First-principles data

crystal	system	theory	quadrupole coupling eQVzz/h of ⁷³Ge [MHz]	net spin on the atom (in its Voronoi cell) [electrons]
hexagonal germania	point defect Al_Ge, charge +1, spin 1, about C2 symmetry, nucleus: Ge with 4 O at 1.73 to 1.76 Å, 4.02 Å from the atom with the most spin, mean of 2 alike	PBEsol on HSE06 geometries	-14.2	-0.001